Calculated properties

monoclinic HfO₂ (P2₁/c), F_{O}–Lu_{Hf} pair, charge +1, spin 1/2, on the O site with 3 Hf at a mean 2.08 Å, about C1 symmetry, nucleus: Hf with 7 O at 2.06 to 2.18 Å, 2.13 Å from the atom with the most spin | HSE06 (remark: the isotropic part lacks core polarization) | isotropic component of the ¹⁷⁷Hf hyperfine tensor -20.5 MHz | dipolar ¹⁷⁷Hf hyperfine coupling constant T (A∥ = a_iso + 2T) 0.84 MHz
zircon-type HfSiO₄, B_{Si}–N_{O} pair, charge -1, spin 1/2, about Cs symmetry, nucleus: Hf with 7 O at 2.11 to 2.36 Å and 1 N at 2.24 Å, 2.24 Å from the atom with the most spin | PBEsol on HSE06 geometries (remark: the isotropic part lacks core polarization) | isotropic component of the ¹⁷⁷Hf hyperfine tensor -18.7 MHz | dipolar ¹⁷⁷Hf hyperfine coupling constant T (A∥ = a_iso + 2T) -0.47 MHz